Calculated properties

Crystal, Symmetry, Case, Method, Remark, Result
monoclinic HfO2, P21/c, W on Hf's site next to a vacancy of O, r2SCAN, -, "pair binding energy (W_{Hf} (q = +2) + V_{O} (q = +2) -> (W_{Hf}–V_{O}) (q = +4), positive if bound) -0.75 eV; pair binding energy (W_{Hf} (q = +1) + V_{O} (q = +2) -> (W_{Hf}–V_{O}) (q = +3), positive if bound) -0.12 eV; pair binding energy (W_{Hf} (q = 0) + V_{O} (q = +2) -> (W_{Hf}–V_{O}) (q = +2), positive if bound) 0.28 eV; pair binding energy (W_{Hf} (q = 0) + V_{O} (q = +1) -> (W_{Hf}–V_{O}) (q = +1), positive if bound) 0.63 eV; pair binding energy (W_{Hf} (q = 0) + V_{O} (q = 0) -> (W_{Hf}–V_{O}) (q = 0), positive if bound) 0.88 eV; pair binding energy (W_{Hf} (q = -1) + V_{O} (q = 0) -> (W_{Hf}–V_{O}) (q = -1), positive if bound) 1.24 eV"
monoclinic ZrO₂, P2₁/c, Ga-N pair (Ga_{Zr}–N_{O}), HSE06, Ga_Zr–N_O(+6) may not be converged; the host may rearrange around Ga_Zr(+2), "pair binding energy (Fermi level at the host's own trapped hole's level, positive if bound) 2.13 eV"